DFT results

the reactant complex of the gas-phase ligand exchange InH2(CH3) + BH3 → InH3 + BH2CH3, singlet / ωB97X-D3(BJ) / In-C distance (bond that the reaction breaks) 2.12 Å / In-C Mayer bond order (bond that the reaction breaks) 1.08 / B-H distance (bond that the reaction breaks) 1.28 Å / B-H Mayer bond order (bond that the reaction breaks) 0.63 / In-H distance (bond that the reaction forms) 1.98 Å / In-H Mayer bond order (bond that the reaction forms) 0.32
intermediate of the gas-phase ligand exchange In(CH3)3 + Al(N(CH3)2)3 → In(N(CH3)2)(CH3)2 + Al(N(CH3)2)2(CH3), total spin 0, having both the existing and the new bonds / ωB97X-D3(BJ) / In-C distance (bond that the reaction breaks) 2.45 Å / In-C Mayer bond order (bond that the reaction breaks) 0.36 / Al-N distance (bond that the reaction breaks) 1.94 Å / Al-N Mayer bond order (bond that the reaction breaks) 0.70 / In-N distance (bond that the reaction forms) 2.20 Å / In-N Mayer bond order (bond that the reaction forms) 0.40